Computed values

InGaZnO$_{4}$ (amorphous), O atom (bonded to 1 In, 1 Ga and 2 Zn; 3.15 Å from the defect) at an O vacancy holding two H (charge 0; as two H on metals; the missing O was bonded to 1 Ga and 2 Zn; nearest metals Zn at 1.5 Å, Zn at 2.7 Å, Zn at 2.8 Å, Zn at 3.5 Å and Ga at 3.5 Å)
functional: DFT-r2SCAN
remark: such values missed their lab check; a learned potential made the glass; the structure isn't a minimum in HSE06; includes a lasting rearrangement of the glass
¹⁷O quadrupolar coupling constant C_Q: 4.56 MHz
η$_{Q}$: 0.75